Simulation summary

r2SCAN+rVV10 gives one Re atom on suspended single-layer 1H-MoTe2 with two vertically aligned Te vacancies, one per face (adatom at its adsorption site, supercell with 61 sheet atoms) a highest filled level relative to the vacuum (on the atom's side) of -4.76 eV and a lowest empty level relative to the vacuum (on the atom's side) of -4.20 eV.

HSE06+rVV10 on r2SCAN+rVV10 geometries gives one Sn atom on free-standing monolayer 1H-MoSe2 with O in place of one Se of the upper face (where it lands from above, in a periodic sheet of 81 atoms) a highest filled level relative to the vacuum (on the atom's side) of -4.39 eV and a lowest empty level relative to the vacuum (on the atom's side) of -3.90 eV.

r2SCAN+rVV10 predicts that lone cadmium adatom on suspended monolayer 1H-WS2 with one W vacancy and its entire first S coordination shell of six atoms also vacant (adatom at its adsorption site, supercell with 74 sheet atoms) has a highest filled level relative to the vacuum (on the atom's side) of -5.71 eV and a lowest empty level relative to the vacuum (on the atom's side) of -5.52 eV.

HSE06+rVV10 on r2SCAN+rVV10 geometries gives isolated Sc atom on substrate-free 1T-ZrS2 single layer with a cross-layer S vacancy pair on nearest-neighbour top and bottom sites (adatom at its adsorption site, supercell with 46 sheet atoms) a highest filled level relative to the vacuum (on the atom's side) of -5.33 eV and a lowest empty level relative to the vacuum (on the atom's side) of -4.86 eV.

HSE06+rVV10 on r2SCAN+rVV10 geometries predicts that single Cd atom on freestanding 1H-MoSe2 monolayer with two adjacent Se column vacancies (four Se atoms missing) (adatom at its adsorption site, supercell with 77 sheet atoms) has a highest filled level relative to the vacuum (on the atom's side) of -5.45 eV and a lowest empty level relative to the vacuum (on the atom's side) of -4.30 eV.

HSE06+rVV10 on r2SCAN+rVV10 geometries predicts that isolated Cd atom on substrate-free 1T-SnS2 single layer with a cross-layer S vacancy pair on nearest-neighbour top and bottom sites (adatom at its adsorption site, supercell with 46 sheet atoms) has a highest filled level relative to the vacuum (on the atom's side) of -5.98 eV and a lowest empty level relative to the vacuum (on the atom's side) of -4.67 eV.

r2SCAN+rVV10 gives one Re atom on a free-standing trigonal-prismatic (1H) WSe2 monolayer missing one Se atom from its upper face (as adsorbed, incident from above, supercell with 80 atoms in the sheet) a highest filled level relative to the vacuum (on the atom's side) of -5.06 eV and a lowest empty level relative to the vacuum (on the atom's side) of -3.58 eV.

HSE06+rVV10 on r2SCAN+rVV10 geometries predicts that one Nb atom on a free-standing trigonal-prismatic (1H) MoSe2 monolayer missing one Se atom from its upper face (as adsorbed, incident from above, supercell with 80 atoms in the sheet) has a highest filled level relative to the vacuum (on the atom's side) of -4.94 eV and a lowest empty level relative to the vacuum (on the atom's side) of -3.72 eV.

HSE06+rVV10 on r2SCAN+rVV10 geometries gives single Bi atom on free-standing monolayer 1H-MoSe2 with one Se of the top layer substituted by O (as adsorbed, incident from above, supercell with 81 atoms in the sheet) a highest filled level relative to the vacuum (on the atom's side) of -5.32 eV and a lowest empty level relative to the vacuum (on the atom's side) of -3.94 eV.

r2SCAN+rVV10 predicts that lone cadmium atom on a free-standing one-layer 1T-ZrS2 membrane with one missing S atom in the top face (as adsorbed, incident from above, supercell with 47 atoms in the sheet) (remark: the spin state depends on the k-mesh) has a highest filled level relative to the vacuum (on the atom's side) of -5.00 eV and a lowest empty level relative to the vacuum (on the atom's side) of -4.91 eV.